Tin on the titanium site (Sn_Ti) in anatase (titania) was studied in DD-RSH-CAM (remark: this charge state isn't settled), where its distance from the Sn atom to its nearest neighbour, O (charge +2) equals 1.97 Å and its displacement of the Sn atom from the lattice site (charge +2) equals 0.13 Å.